## initially bare Mo(110), then modified (added Cl: 4.8 per nm²), recoil ejection of MoCl from the surface, kick along the outward normal to the group MoCl as a whole with ligands that it shared with its neighbours, which has 10 Mo-Mo, 1 Mo-Cl and 2 Cl-Mo bonds to the surface and whose Mo lies 1.82 Å below the highest atom, 0.84 nm² cell at 0 K
r²SCAN molecular dynamics results
remark: not checked against measurements
estimated kinetic energy of outward center-of-mass motion of escaped MoCl for a recoil of 11.08 eV: 0.60 eV
estimated kinetic energy of outward center-of-mass motion of escaped MoCl for a recoil of 11.82 eV: 1.37 eV